With r2SCAN meta-GGA, we obtain for the (111) facet of B2 ScCo a surface energy σ of 2.04 J m⁻².